First-principles data

hexagonal Li4Ba (space group P63/mmc)
functional: r2SCAN
imaginary part of the interband dielectric function at 0.5 eV: 94
imaginary part of the interband dielectric function at 0.75 eV: 39
imaginary part of the interband dielectric function at 1 eV: 22
imaginary part of the interband dielectric function at 1.25 eV: 13
imaginary part of the interband dielectric function at 1.5 eV: 7.4
imaginary part of the interband dielectric function at 2 eV: 3.7

tetragonal Ti3ZnAl2 (space group P4/mmm)
functional: r2SCAN
imaginary part of the interband dielectric function at 0.5 eV: 52
imaginary part of the interband dielectric function at 0.75 eV: 42
imaginary part of the interband dielectric function at 1 eV: 32
imaginary part of the interband dielectric function at 1.25 eV: 23
imaginary part of the interband dielectric function at 1.5 eV: 22
imaginary part of the interband dielectric function at 2 eV: 17

Ca3Ir2Cu2Si4 (space group Immm)
functional: r2SCAN
imaginary part of the interband dielectric function at 0.5 eV: 23
imaginary part of the interband dielectric function at 0.75 eV: 24
imaginary part of the interband dielectric function at 1 eV: 26
imaginary part of the interband dielectric function at 1.25 eV: 32
imaginary part of the interband dielectric function at 1.5 eV: 22
imaginary part of the interband dielectric function at 2 eV: 14

cubic ScAuZn2 (space group Fm-3m)
functional: r2SCAN
imaginary part of the interband dielectric function at 3 eV: 7.9
imaginary part of the interband dielectric function at 5 eV: 14

tetragonal ScZrSn (space group P4/nmm)
functional: r2SCAN
imaginary part of the interband dielectric function at 3 eV: 10
imaginary part of the interband dielectric function at 5 eV: 8.5

tetragonal La2CoZnSb (space group P4/mmm)
functional: r2SCAN+rVV10
imaginary part of the interband dielectric function at 0.5 eV: 21
imaginary part of the interband dielectric function at 0.75 eV: 30
imaginary part of the interband dielectric function at 1 eV: 33
imaginary part of the interband dielectric function at 1.25 eV: 23
imaginary part of the interband dielectric function at 1.5 eV: 20
imaginary part of the interband dielectric function at 2 eV: 17

orthorhombic ScZn3 (space group Pnma)
functional: r2SCAN
imaginary part of the interband dielectric function at 3 eV: 11
imaginary part of the interband dielectric function at 5 eV: 10

ζ-Cu10Sn3 (space group P63/m)
functional: r2SCAN
imaginary part of the interband dielectric function at 0.5 eV: 67
imaginary part of the interband dielectric function at 0.75 eV: 25
imaginary part of the interband dielectric function at 1 eV: 15
imaginary part of the interband dielectric function at 1.25 eV: 24
imaginary part of the interband dielectric function at 1.5 eV: 36
imaginary part of the interband dielectric function at 2 eV: 19

CrB-type ZrNi
functional: r2SCAN
imaginary part of the interband dielectric function at 0.5 eV: 64
imaginary part of the interband dielectric function at 0.75 eV: 55
imaginary part of the interband dielectric function at 1 eV: 43
imaginary part of the interband dielectric function at 1.25 eV: 36
imaginary part of the interband dielectric function at 1.5 eV: 25
imaginary part of the interband dielectric function at 2 eV: 21

cubic Nb4Ni2C (space group Fd-3m)
functional: r2SCAN
imaginary part of the interband dielectric function at 3 eV: 20
imaginary part of the interband dielectric function at 5 eV: 11

tetragonal YPd2In7 (space group I4/mmm)
functional: r2SCAN
imaginary part of the interband dielectric function at 3 eV: 13
imaginary part of the interband dielectric function at 5 eV: 5.5

monoclinic MgPd6As2 (space group C2/m)
functional: r2SCAN
imaginary part of the interband dielectric function at 0.5 eV: 82
imaginary part of the interband dielectric function at 0.75 eV: 62
imaginary part of the interband dielectric function at 1 eV: 38
imaginary part of the interband dielectric function at 1.25 eV: 27
imaginary part of the interband dielectric function at 1.5 eV: 22
imaginary part of the interband dielectric function at 2 eV: 15